{"formula": "NbWO4", "sg": "Pmn21", "xc": "PBE", "formation enthalpy [eV atom⁻¹]": -2.2}